Calculated properties

We ran PW91 on the (1 0 0) surface of intermetallic Ni3Fe in Pmmn, orthorhombic (film thickness 8.0 Å) and found that its net magnetic moment is 1.17 μB per atom. We ran HSEsol on Mn2CoZnF8 in P2/m and found that its net magnetic moment is 1.08 μB per atom. We ran LDA on a (100) film of CoAl (about 8 Å thick (on the ordered crystal's own axes)) and found that its net magnetic moment is 0.24 μB per atom. We ran PBE on the (0 0 1) surface of manganese disulfide (MnS2) in Pa-3, cubic (film thickness 8.2 Å) (remark: doubtful) and found that its net magnetic moment is 0.55 μB per atom.